Relaxed structures from a DFT study of these cases:
- a Si dangling bond (backed by three C) with N in place of the Si near the interface of SiO2 on the polar faces of 4H-SiC (model 3)
- a Si dangling bond (backed by three C) near the interface of SiO2 on the polar faces of 4H-SiC (model 3)

They can include metastable forms and reference structures, such as a clean host or a free molecule. Learned potentials proposed many of the starting structures, and made any amorphous part.

A periodic cell (C91H7NO62Si118), relaxed in r2SCAN:
279
Lattice="11.0972 0 0 -0.4268 11.089 0 -0.2774 0.1456 26.3739" pbc="T T T"
C 4.123 4.5 0.596
C 3.273 7.488 0.582
C 0.037 0.056 0.737
C 8.031 0.792 0.661
C 5.028 1.529 0.689
C 1.959 2.187 0.741
C 10.129 3.016 0.717
C 7.134 3.767 0.668
C 1.154 5.224 0.734
C 6.312 6.712 0.749
C 5.507 9.649 0.666
C 9.297 5.97 0.781
C 0.333 8.176 0.78
C 8.509 8.987 0.809
C 2.414 10.413 0.831
Si 3.715 2.756 1.225
Si 9.771 1.267 1.263
Si 6.736 2.031 1.3
Si 0.726 3.501 1.325
Si 8.848 4.245 1.31
Si 5.849 4.985 1.295
Si 2.865 5.742 1.257
Si 8.029 7.207 1.331
Si 5.012 7.944 1.29
Si 4.188 10.888 1.272
Si -0.104 6.459 1.356
Si 2.028 8.661 1.365
Si 10.229 9.449 1.394
Si 7.173 10.188 1.358
Si 1.624 0.548 1.61
C 9.73 1.278 3.189
C 6.727 2.024 3.19
C 3.723 2.763 3.156
C 0.748 3.5 3.219
C 8.855 4.238 3.205
C 5.859 4.982 3.186
C 2.885 5.732 3.17
C -0.096 6.461 3.24
C 8.017 7.218 3.218
C 5.01 7.943 3.188
C 7.165 10.166 3.23
C 4.169 10.891 3.189
C 2.04 8.668 3.252
C 10.178 9.428 3.272
C 1.615 0.546 3.4
Si 6.301 0.301 3.839
Si 8.439 2.51 3.827
Si 5.437 3.258 3.812
Si 2.459 4.003 3.821
Si 7.577 5.476 3.827
Si 4.584 6.217 3.824
Si 6.724 8.434 3.837
Si 3.345 1.051 3.878
Si 0.312 1.795 3.897
Si 10.566 4.737 3.85
Si 1.612 6.945 3.862
Si 9.727 7.697 3.867
Si 3.744 9.171 3.852
Si 0.769 9.888 3.935
Si 8.88 10.655 3.861
C 6.302 0.296 5.733
C 8.437 2.511 5.727
C 5.443 3.257 5.715
C 2.464 4.002 5.728
C 10.574 4.739 5.745
C 7.579 5.475 5.724
C 4.589 6.218 5.723
C 6.723 8.429 5.732
C 3.744 9.175 5.749
C 3.331 1.048 5.767
C 0.322 1.788 5.779
C 1.615 6.952 5.756
C 9.722 7.695 5.757
C 0.765 9.903 5.809
C 8.87 10.649 5.754
Si 6.725 2.023 6.346
Si 8.865 4.241 6.349
Si 5.868 4.985 6.346
Si 1.613 0.555 6.401
Si 9.714 1.285 6.378
Si 3.743 2.776 6.369
Si 0.759 3.514 6.382
Si 2.891 5.722 6.373
Si -0.092 6.464 6.377
Si 8.01 7.2 6.356
Si 5.018 7.937 6.366
Si 2.046 8.671 6.402
Si 10.146 9.416 6.399
Si 7.157 10.15 6.361
Si 4.174 10.896 6.38
C 6.722 2.02 8.231
C 8.873 4.243 8.231
C 5.866 4.986 8.236
C 8.017 7.202 8.238
C 7.158 10.142 8.248
C 1.608 0.555 8.296
C 9.718 1.278 8.255
C 3.735 2.775 8.256
C 0.763 3.514 8.274
C 2.888 5.725 8.268
C -0.086 6.474 8.265
C 5.016 7.934 8.258
C 2.044 8.676 8.291
C 10.149 9.419 8.286
C 4.166 10.893 8.264
Si 7.157 3.753 8.837
Si 10.991 0.054 8.924
Si 8.009 0.782 8.86
Si 5.005 1.538 8.876
Si 2.041 2.284 8.926
Si 10.148 3.001 8.876
Si 4.157 4.492 8.898
Si 1.183 5.241 8.911
Si 9.303 5.975 8.863
Si 6.315 6.712 8.867
Si 3.314 7.44 8.924
Si 0.336 8.196 8.926
Si 8.446 8.916 8.901
Si 5.448 9.658 8.883
Si 2.461 10.403 8.917
C 8.001 0.768 10.734
C 7.162 3.756 10.704
C 9.322 5.974 10.741
C 6.332 6.716 10.749
C 4.994 1.538 10.763
C 2.039 2.291 10.842
C 10.147 2.986 10.758
C 4.15 4.497 10.801
C 1.174 5.248 10.814
C 3.31 7.437 10.839
C 0.347 8.211 10.837
C 8.457 8.906 10.806
C 5.446 9.652 10.77
C 2.457 10.409 10.815
C -0.541 11.143 10.835
Si 6.723 2.023 11.29
Si 8.881 4.244 11.311
Si 5.886 4.994 11.324
Si 1.597 0.554 11.445
Si 9.67 1.277 11.425
Si 0.732 3.527 11.422
Si -0.1 6.496 11.437
Si 8.055 7.164 11.415
Si 5.042 7.92 11.396
Si 7.159 10.134 11.384
Si 4.174 10.893 11.398
Si 3.758 2.784 11.481
Si 2.864 5.712 11.485
Si 2.054 8.698 11.49
Si 10.148 9.411 11.489
C 6.718 2.005 13.102
C 8.906 4.242 13.136
C 5.883 5.028 13.149
C 1.567 0.568 13.333
C 0.685 3.57 13.306
C 5.09 7.881 13.271
C 7.141 10.112 13.262
C 4.194 10.889 13.285
C 9.627 1.246 13.35
C -0.229 6.646 13.362
C 8.261 7.203 13.351
C 2.101 8.728 13.434
C 10.108 9.237 13.45
C 3.782 2.793 13.465
C 2.818 5.708 13.451
N 9.729 7.684 13.692
Si 6.33 0.338 13.781
Si 0.222 1.81 13.847
Si 3.345 1.018 13.93
Si 8.292 2.636 13.872
Si 5.666 3.32 13.908
Si 10.469 4.842 13.9
Si 7.594 5.292 13.927
Si 4.623 6.162 13.875
Si 6.834 8.353 13.861
Si 3.889 9.16 13.97
Si 8.787 10.577 14.007
Si 2.37 3.936 14.058
Si 1.574 7.044 14.053
Si 0.78 9.934 14.085
C 7.188 3.724 15.126
O 6.465 0.549 15.398
O 0.06 1.888 15.457
O 10.185 4.907 15.532
O 4.831 5.947 15.484
O 6.745 8.231 15.484
O 3.399 0.832 15.552
O 4.255 9.13 15.603
O 8.47 10.638 15.641
O 2.03 3.647 15.692
O 1.707 7.226 15.693
O 0.986 10.227 15.727
H 7.187 3.711 16.212
Si 0.984 2.66 16.528
Si 5.58 8.728 16.498
Si 7.128 11.087 16.459
Si 2.365 0.164 16.603
Si 10.491 4.91 17.117
Si 4.697 6.051 17.081
Si 1.837 6.777 17.244
O 1.667 1.448 17.338
O 6.317 9.938 17.287
O 7.934 1.185 17.468
O -0.04 3.442 17.507
O 0.584 5.869 17.547
O 3.16 5.903 17.491
O 5.231 7.524 17.518
O 5.485 4.851 17.796
O 2.697 10.535 17.821
O 9.3 5.518 18.038
O 1.811 7.874 18.431
Si 7.611 1.663 18.957
O 7.036 3.173 18.988
Si 5.724 4.093 19.201
O 10.496 7.662 19.444
Si 2.573 10.534 19.436
Si 9.617 6.282 19.461
O 4.469 3.165 19.63
O 6.538 0.679 19.688
Si 0.898 8.23 19.736
O 9.002 1.618 19.785
O 3.831 9.621 19.92
O 1.151 9.839 19.863
O 8.172 6.69 20.037
O 3.061 0.941 20.07
O 5.988 5.207 20.34
O 10.416 5.176 20.357
O 5.863 7.86 20.515
Si 3.849 2.179 20.767
Si 6.762 6.549 20.799
Si 4.771 8.935 21.043
O 1.348 7.621 21.18
Si 6.285 0.598 21.3
Si 9.056 1.694 21.393
O 5.031 1.54 21.676
O 2.927 3.052 21.76
O 9.413 3.191 21.84
Si 10.356 4.498 21.822
O 5.587 10.156 21.752
O 10.132 0.662 22.001
O 7.608 1.232 21.985
O 2.797 5.702 22.094
O 3.803 8.139 22.053
Si 2.463 7.277 22.304
O 0.695 4.146 22.444
O 7.091 6.379 22.381
Si 2.297 4.257 22.626
O 9.642 5.573 22.774
O 8.738 9.64 23.25
Si 8.252 6 23.43
Si 9.503 11.059 23.44
O 2.01 7.596 23.865
O -0.125 11.018 24.109
O 2.707 4.193 24.209
O 8.662 7.282 24.305
Si 8.055 8.745 24.415
O 9.032 0.836 24.46
O 7.778 4.909 24.497
O 6.449 8.621 24.514
O 5.283 4.14 24.6
O 7.139 2.432 24.656
O 3.957 9.117 24.681
O 5.96 11.107 24.657
O 4.08 6.412 24.752
Si 3.167 7.736 25.049
Si 3.92 4.829 25.103
Si 7.593 0.995 25.183
Si 6.76 3.88 25.19
Si 5.383 9.678 25.185
Si 0.824 0.394 25.556
O 1.365 1.968 25.694
O 8.54 9.444 25.783
O 1.748 10.549 25.779
H 4.757 1.658 25.964
H 9.886 3.185 25.992
H 0.825 5.363 26.008
H 6.052 6.856 26.027
H 9.056 6.13 26.066
H 0.056 8.333 26.056

A periodic cell (C91H7NO62Si118, charge -1, net moment 1 μB), relaxed in r2SCAN:
279
Lattice="11.0972 0 0 -0.4268 11.089 0 -0.2774 0.1456 26.3739" pbc="T T T"
C 4.122 4.499 0.595
C 3.272 7.487 0.578
C 0.037 0.054 0.735
C 8.03 0.791 0.66
C 5.028 1.527 0.687
C 1.958 2.186 0.74
C 10.129 3.014 0.715
C 7.133 3.766 0.666
C 1.154 5.223 0.732
C 6.312 6.711 0.746
C 5.508 9.647 0.664
C 9.297 5.969 0.778
C 0.333 8.175 0.778
C 8.509 8.985 0.807
C 2.414 10.412 0.828
Si 3.715 2.754 1.227
Si 9.771 1.265 1.265
Si 6.736 2.029 1.301
Si 0.726 3.499 1.326
Si 8.848 4.244 1.311
Si 5.849 4.984 1.296
Si 2.865 5.741 1.258
Si 8.029 7.206 1.333
Si 5.012 7.942 1.291
Si 4.188 10.886 1.274
Si -0.105 6.458 1.358
Si 2.028 8.659 1.365
Si 10.229 9.447 1.397
Si 7.173 10.186 1.36
Si 1.625 0.545 1.609
C 9.731 1.276 3.187
C 6.727 2.022 3.187
C 3.723 2.761 3.153
C 0.748 3.499 3.216
C 8.855 4.237 3.202
C 5.859 4.981 3.183
C 2.885 5.731 3.167
C -0.096 6.46 3.238
C 8.018 7.217 3.216
C 5.01 7.941 3.186
C 2.041 8.666 3.249
C 7.166 10.164 3.228
C 4.17 10.888 3.187
C 10.178 9.426 3.271
C 1.616 0.543 3.397
Si 6.302 0.298 3.843
Si 8.44 2.509 3.828
Si 5.438 3.256 3.813
Si 2.46 4.002 3.822
Si 7.577 5.476 3.83
Si 4.585 6.216 3.826
Si 6.724 8.432 3.841
Si 3.346 1.048 3.879
Si 0.313 1.793 3.899
Si 10.566 4.737 3.853
Si 1.612 6.944 3.865
Si 9.727 7.697 3.872
Si 3.744 9.169 3.856
Si 0.769 9.886 3.939
Si 8.881 10.652 3.866
C 6.305 0.292 5.732
C 8.439 2.509 5.721
C 5.446 3.255 5.71
C 2.466 4 5.723
C 10.575 4.739 5.742
C 7.58 5.475 5.722
C 4.59 6.216 5.72
C 6.724 8.427 5.731
C 3.743 9.172 5.748
C 3.334 1.045 5.762
C 0.324 1.787 5.775
C 1.615 6.951 5.754
C 9.723 7.695 5.758
C 0.765 9.9 5.808
C 8.873 10.646 5.754
Si 6.727 2.02 6.348
Si 5.869 4.983 6.347
Si 1.616 0.552 6.404
Si 9.716 1.283 6.381
Si 3.745 2.773 6.368
Si 0.76 3.514 6.383
Si 8.866 4.24 6.35
Si 2.89 5.721 6.376
Si -0.092 6.465 6.386
Si 8.011 7.201 6.365
Si 5.018 7.935 6.372
Si 2.045 8.669 6.412
Si 10.148 9.415 6.413
Si 7.162 10.146 6.372
Si 4.176 10.892 6.384
C 9.72 1.278 8.248
C 6.725 2.014 8.226
C 3.739 2.773 8.246
C 8.873 4.241 8.224
C 5.866 4.983 8.228
C 8.019 7.203 8.24
C 1.614 0.554 8.288
C 0.765 3.514 8.265
C 2.886 5.725 8.262
C -0.086 6.476 8.267
C 5.017 7.932 8.256
C 2.041 8.673 8.296
C 10.152 9.421 8.294
C 7.165 10.136 8.254
C 4.17 10.888 8.261
Si 7.157 3.748 8.835
Si 10.997 0.06 8.936
Si 8.016 0.777 8.868
Si 5.007 1.534 8.876
Si 2.044 2.283 8.921
Si 10.15 2.999 8.873
Si 4.155 4.49 8.893
Si 1.181 5.241 8.915
Si 9.302 5.973 8.866
Si 6.317 6.709 8.87
Si 3.314 7.439 8.931
Si 8.457 8.913 8.933
Si 5.455 9.655 8.892
Si 2.462 10.401 8.923
Si 0.332 8.198 8.957
C 8.01 0.761 10.736
C 10.15 2.989 10.746
C 7.157 3.745 10.695
C 9.316 5.963 10.732
C 6.329 6.707 10.743
C -0.103 0.07 10.823
C 4.995 1.531 10.756
C 2.048 2.295 10.822
C 4.143 4.495 10.784
C 1.169 5.247 10.811
C 3.312 7.436 10.838
C 8.475 8.897 10.837
C 5.456 9.646 10.773
C 2.46 10.405 10.812
C 0.338 8.21 10.865
Si 6.725 2.01 11.288
Si 8.878 4.236 11.306
Si 5.876 4.984 11.313
Si 1.609 0.564 11.447
Si 9.679 1.286 11.436
Si 0.737 3.52 11.414
Si 8.053 7.142 11.432
Si 5.046 7.913 11.402
Si 7.176 10.122 11.403
Si 4.178 10.884 11.4
Si 3.761 2.783 11.473
Si 2.858 5.712 11.482
Si -0.118 6.483 11.456
Si 2.049 8.695 11.503
Si 10.165 9.443 11.584
C 6.711 1.983 13.095
C 8.883 4.224 13.123
C 5.845 4.99 13.129
C 1.644 0.623 13.325
C 0.701 3.53 13.292
C 5.105 7.87 13.273
C 7.18 10.096 13.275
C 4.206 10.876 13.282
C 9.61 1.316 13.359
C 2.803 5.711 13.441
C -0.281 6.513 13.374
C 8.215 7.038 13.372
C 2.09 8.729 13.432
C 10.224 9.608 13.429
C 3.797 2.8 13.454
Si 6.347 0.31 13.776
Si 0.244 1.797 13.839
Si 3.379 1.037 13.92
Si 8.282 2.635 13.856
Si 5.65 3.297 13.892
Si 10.472 4.746 13.885
Si 7.541 5.243 13.888
Si 4.613 6.152 13.86
N 9.597 7.235 13.928
Si 6.878 8.317 13.865
Si 2.375 3.934 14.041
Si 1.519 7.042 14.04
Si 3.887 9.144 13.964
Si 8.844 10.642 13.994
Si 0.792 10.014 14.053
C 7.162 3.709 15.11
O 6.457 0.539 15.394
O 3.455 0.864 15.549
O 0.105 1.867 15.457
O 10.206 4.79 15.526
O 4.827 5.936 15.474
O 6.768 8.214 15.489
O 4.269 9.12 15.599
O 8.489 10.696 15.637
O 2.047 3.656 15.682
O 1.693 7.219 15.681
O 1.038 10.266 15.71
H 7.166 3.707 16.195
Si 7.138 11.094 16.442
Si 1.02 2.653 16.521
Si 5.599 8.723 16.486
Si 2.416 0.181 16.583
Si 10.506 4.867 17.103
Si 4.691 6.052 17.066
Si 1.826 6.77 17.221
O 1.729 1.462 17.341
O 6.337 9.934 17.278
O 7.905 1.198 17.468
O 0.009 3.421 17.53
O 0.57 5.866 17.534
O 3.155 5.908 17.485
O 5.239 7.519 17.511
O 5.47 4.848 17.796
O 2.731 10.54 17.815
O 9.31 5.467 18.033
O 1.804 7.866 18.416
Si 7.591 1.662 18.954
O 7.018 3.172 19.012
Si 5.704 4.096 19.199
Si 9.623 6.254 19.439
O 10.494 7.642 19.442
Si 2.575 10.527 19.42
O 4.452 3.165 19.637
O 6.524 0.675 19.694
Si 0.896 8.222 19.716
O 8.983 1.614 19.787
O 1.148 9.833 19.843
O 3.823 9.607 19.925
O 8.174 6.659 20.016
O 3.06 0.926 20.081
O 5.964 5.213 20.34
O 10.42 5.163 20.361
O 5.882 7.869 20.513
Si 3.841 2.171 20.769
Si 6.765 6.543 20.783
Si 4.773 8.927 21.039
O 1.353 7.626 21.17
Si 6.274 0.594 21.304
Si 9.042 1.691 21.391
O 5.026 1.542 21.684
O 2.916 3.039 21.767
O 9.398 3.187 21.844
Si 10.35 4.488 21.823
O 5.573 10.153 21.759
O 10.126 0.665 22
O 7.601 1.221 21.992
O 3.817 8.112 22.049
O 2.778 5.691 22.092
Si 2.462 7.272 22.294
O 7.099 6.375 22.366
O 0.685 4.125 22.454
Si 2.287 4.245 22.629
O 9.646 5.565 22.78
O 8.738 9.641 23.248
Si 8.252 5.997 23.423
Si 9.501 11.061 23.439
O 2.011 7.596 23.857
O -0.126 11.02 24.106
O 2.703 4.189 24.211
O 8.661 7.281 24.297
Si 8.056 8.745 24.412
O 9.031 0.835 24.46
O 7.77 4.911 24.491
O 6.449 8.622 24.511
O 5.279 4.135 24.599
O 7.14 2.432 24.654
O 4.077 6.407 24.747
O 3.959 9.114 24.676
O 5.96 11.106 24.657
Si 3.167 7.733 25.044
Si 3.917 4.825 25.104
Si 7.592 0.995 25.184
Si 6.757 3.879 25.19
Si 5.383 9.677 25.185
Si 0.823 0.392 25.556
O 1.364 1.967 25.691
O 8.542 9.439 25.78
O 1.747 10.548 25.776
H 4.757 1.656 25.962
H 9.885 3.183 25.991
H 0.824 5.363 26.007
H 6.053 6.854 26.025
H 9.057 6.129 26.063
H 0.056 8.332 26.054

A periodic cell (C91H7NO62Si118, charge -2), relaxed in r2SCAN:
279
Lattice="11.0972 0 0 -0.4268 11.089 0 -0.2774 0.1456 26.3739" pbc="T T T"
C 4.124 4.494 0.595
C 3.276 7.481 0.572
C 0.04 0.05 0.732
C 8.034 0.787 0.658
C 5.031 1.523 0.686
C 1.961 2.182 0.739
C 10.132 3.01 0.714
C 7.135 3.762 0.665
C 1.157 5.218 0.73
C 6.315 6.706 0.744
C 5.512 9.643 0.662
C 9.3 5.964 0.777
C 0.336 8.17 0.777
C 8.514 8.982 0.808
C 2.417 10.406 0.824
Si 3.718 2.749 1.23
Si 9.775 1.262 1.268
Si 6.739 2.025 1.304
Si 0.729 3.495 1.328
Si 8.851 4.24 1.313
Si 5.852 4.98 1.299
Si 2.867 5.737 1.259
Si 8.033 7.201 1.334
Si 5.016 7.938 1.292
Si 4.191 10.882 1.275
Si -0.102 6.453 1.36
Si 2.032 8.654 1.365
Si 10.233 9.443 1.4
Si 7.177 10.182 1.362
Si 1.628 0.54 1.609
C 9.733 1.272 3.185
C 6.73 2.018 3.186
C 3.726 2.757 3.152
C 0.751 3.494 3.215
C 8.858 4.232 3.2
C 5.863 4.977 3.181
C 2.889 5.727 3.164
C -0.093 6.455 3.237
C 8.021 7.213 3.214
C 5.013 7.937 3.182
C 2.044 8.661 3.245
C 7.169 10.16 3.227
C 4.172 10.884 3.184
C 10.182 9.422 3.269
C 1.618 0.538 3.394
Si 6.304 0.295 3.845
Si 8.444 2.505 3.833
Si 5.44 3.253 3.817
Si 2.463 3.997 3.825
Si 7.581 5.471 3.834
Si 4.588 6.212 3.828
Si 6.728 8.428 3.845
Si 3.347 1.044 3.883
Si 0.316 1.788 3.901
Si 10.57 4.731 3.857
Si 1.615 6.939 3.868
Si 9.731 7.691 3.876
Si 3.747 9.164 3.857
Si 0.772 9.881 3.942
Si 8.884 10.648 3.869
C 6.304 0.291 5.729
C 8.442 2.506 5.722
C 5.447 3.253 5.709
C 2.468 3.995 5.721
C 10.579 4.732 5.74
C 7.584 5.47 5.721
C 4.594 6.212 5.715
C 6.727 8.423 5.73
C 3.746 9.168 5.745
C 3.334 1.041 5.761
C 0.326 1.78 5.771
C 1.62 6.945 5.751
C 9.727 7.688 5.756
C 0.768 9.894 5.806
C 8.874 10.642 5.752
Si 1.615 0.546 6.411
Si 9.719 1.279 6.386
Si 6.729 2.019 6.352
Si 3.746 2.77 6.375
Si 0.764 3.506 6.388
Si 8.871 4.238 6.36
Si 5.873 4.982 6.355
Si 2.897 5.716 6.381
Si -0.087 6.457 6.392
Si 8.015 7.195 6.372
Si 5.021 7.931 6.377
Si 2.048 8.662 6.416
Si 10.15 9.408 6.416
Si 7.16 10.145 6.372
Si 4.176 10.889 6.387
C 9.722 1.274 8.249
C 6.726 2.019 8.223
C 3.74 2.769 8.248
C 8.881 4.242 8.227
C 5.873 4.984 8.23
C 8.023 7.198 8.241
C 7.158 10.139 8.245
C 1.608 0.545 8.291
C 0.77 3.501 8.261
C 2.898 5.718 8.257
C -0.076 6.464 8.264
C 5.018 7.927 8.253
C 2.044 8.665 8.291
C 10.151 9.41 8.29
C 4.165 10.887 8.257
Si 7.166 3.755 8.843
Si 8.013 0.782 8.866
Si 5.009 1.532 8.879
Si 2.046 2.272 8.932
Si 10.155 2.998 8.884
Si 4.166 4.486 8.905
Si 1.196 5.226 8.921
Si 9.315 5.976 8.892
Si 6.32 6.712 8.886
Si 3.316 7.431 8.941
Si 8.446 8.913 8.922
Si 5.447 9.651 8.891
Si 2.459 10.392 8.926
Si 10.563 11.135 8.943
Si 0.335 8.182 8.96
C 8.001 0.78 10.723
C 7.173 3.763 10.695
C 5 1.532 10.752
C 2.051 2.268 10.831
C 10.156 2.989 10.751
C 4.169 4.485 10.793
C 1.198 5.223 10.785
C 9.337 5.987 10.752
C 6.335 6.723 10.755
C 3.31 7.427 10.841
C 8.441 8.92 10.808
C 5.435 9.65 10.76
C 2.449 10.395 10.807
C 10.545 11.139 10.84
C 0.335 8.2 10.852
Si 6.727 2.035 11.288
Si 8.898 4.262 11.319
Si 5.9 5.002 11.332
Si 9.665 1.29 11.443
Si 0.752 3.513 11.426
Si 5.038 7.923 11.431
Si 7.139 10.154 11.388
Si 4.162 10.886 11.394
Si 1.588 0.534 11.452
Si 3.767 2.774 11.482
Si 2.878 5.692 11.498
Si -0.066 6.47 11.526
Si 8.064 7.183 11.458
Si 2.038 8.68 11.508
Si 10.123 9.403 11.536
C 6.715 2.043 13.092
C 8.935 4.269 13.13
C 5.922 5.046 13.147
C 7.073 10.197 13.234
C 1.545 0.521 13.331
C 0.723 3.483 13.298
C 0.047 6.412 13.319
C 8.14 7.269 13.346
C 5.056 7.92 13.295
C 4.157 10.893 13.267
C 9.594 1.304 13.356
C 2.919 5.669 13.449
C 2.07 8.703 13.431
C 3.794 2.772 13.452
C 9.975 9.36 13.467
Si 6.279 0.383 13.752
Si 0.219 1.775 13.839
Si 3.314 1.002 13.909
Si 8.303 2.682 13.852
Si 5.681 3.35 13.904
Si 10.557 4.822 13.855
Si 7.636 5.344 13.914
Si 4.668 6.179 13.873
Si 6.859 8.444 13.879
Si 2.396 3.914 14.034
Si 1.61 6.959 14.001
Si 3.838 9.158 13.958
Si 8.711 10.632 13.988
N 8.98 8.326 14.091
Si 0.709 9.878 14.079
C 7.206 3.751 15.118
O 6.36 0.594 15.379
O 3.368 0.825 15.536
O 0.087 1.849 15.46
O 10.246 4.824 15.51
O 4.861 5.952 15.499
O 6.655 8.28 15.497
O 4.166 9.167 15.609
O 8.389 10.76 15.63
O 2.061 3.622 15.685
O 1.787 7.157 15.666
O 0.962 10.192 15.732
H 7.222 3.737 16.204
Si 7.034 11.143 16.427
Si 1.013 2.636 16.511
Si 5.497 8.777 16.488
Si 2.346 0.135 16.576
Si 10.529 4.879 17.08
Si 4.701 6.076 17.081
Si 1.862 6.743 17.21
O 1.675 1.419 17.346
O 6.224 10.003 17.282
O 7.824 1.245 17.457
O 0.019 3.429 17.522
O 0.582 5.878 17.55
O 3.174 5.863 17.526
O 5.164 7.572 17.53
O 5.52 4.906 17.838
O 2.7 10.522 17.806
O 9.325 5.466 18.021
O 1.829 7.855 18.407
Si 7.565 1.678 18.956
O 7.025 3.197 19.077
Si 5.712 4.128 19.228
Si 9.635 6.253 19.421
O 10.505 7.642 19.439
Si 2.573 10.527 19.408
O 4.454 3.19 19.649
O 6.499 0.691 19.701
Si 0.915 8.209 19.698
O 8.969 1.587 19.772
O 3.83 9.621 19.92
O 1.157 9.821 19.85
O 8.184 6.652 20.01
O 3.068 0.931 20.067
O 5.961 5.229 20.391
O 10.427 5.17 20.36
O 5.904 7.893 20.501
Si 3.84 2.177 20.762
Si 6.779 6.564 20.784
Si 4.781 8.936 21.026
O 1.368 7.611 21.158
Si 6.265 0.604 21.309
Si 9.04 1.679 21.373
O 5.017 1.551 21.694
O 2.904 3.03 21.766
O 9.411 3.174 21.819
Si 10.35 4.484 21.813
O 5.568 10.161 21.765
O 10.123 0.654 21.99
O 7.599 1.224 21.991
O 3.832 8.104 22.032
O 2.794 5.682 22.09
Si 2.477 7.264 22.28
O 7.115 6.429 22.372
O 0.684 4.134 22.455
Si 2.287 4.243 22.626
O 9.633 5.542 22.784
O 8.749 9.633 23.247
Si 8.252 6.007 23.426
Si 9.505 11.058 23.432
O 2.028 7.59 23.845
O -0.121 11.024 24.101
O 2.699 4.186 24.21
O 8.685 7.281 24.306
Si 8.069 8.741 24.416
O 9.035 0.828 24.456
O 7.738 4.932 24.49
O 6.462 8.62 24.512
O 5.269 4.105 24.602
O 7.161 2.435 24.651
O 4.087 6.396 24.745
O 3.972 9.104 24.671
O 5.964 11.106 24.656
Si 3.177 7.724 25.039
Si 3.915 4.814 25.106
Si 7.599 0.993 25.184
Si 6.753 3.875 25.192
Si 5.392 9.674 25.185
Si 0.825 0.389 25.555
O 1.368 1.962 25.689
O 8.548 9.442 25.781
O 1.75 10.544 25.77
H 4.76 1.652 25.961
H 9.889 3.179 25.99
H 0.826 5.358 26.005
H 6.057 6.848 26.024
H 9.061 6.123 26.063
H 0.057 8.327 26.053
